Calculated properties

compound  symmetry  system  theory  net spin moment [μB/atom]
NaGdSSe  R3m, #160  biaxial ε_∥ = +1.5%, (0001) plane  PBEsol  1.75
MoReTe4  P-6m2, #187  at 1 GPa  rVV10  0.09
MoOS  F-43m  +1.8% shear strain between [001] and [110]  PBE  0.67
Pb2SbVO6  Amm2, #38  -  PBEsol  0.15
Cr2PAs  Pmn21, #31  +3% uniaxial deformation along [010]  PBEsol  0.33
Heusler Cu2CoSn  -  -  optB86b-vdW  0.21
CuF2 (cupric fluoride)  Pbca, #61  -0.5% uniaxial deformation along [100]  rVV10  0.00
Fe3TeO6  R3  -  HSEsol  0.40
LiFeS2  P-3m1  +1.8% shear strain between [0001] and [1-100]  LDA  0.24
TiMg  P4/mmm  -  LDA  0.00
CdHgMn2S4  P3m1  on the lattice of CdHgZn2S4  r2SCAN  1.25
MnNi2Zn  Pmmm  +4.5% shear strain between [010] and [100]  PBE+rVV10L  1.08
Mn3Se2  P4mm, #99  +4.5% [100]/[001] shear strain  WC  1.51
Ca4Co6MoO16  Fmm2, #42  -  PBE+U  0.00
Ba2GaVO6  Fm-3m, #225  -  PBE+U  0.00
CoCu3  P-6m2, #187  -  PBE  0.40